First-principles data

monoclinic hafnia, O monovacancy, on the O site with 3 Hf neighbours at a mean 2.08 Å, net spin 1 μB at charge +1 and 0 μB at charge 0, in a metastable form at charge 0
functional: DD-r2SCAN
remark: such barriers missed their lab check, and real ones can be far lower
classical electron-capture energy barrier from the crossing of the configuration-coordinate curves, initial charge +1: 0.26 eV
Marcus activation energy for electron capture by the defect in charge state +1: 0.19 eV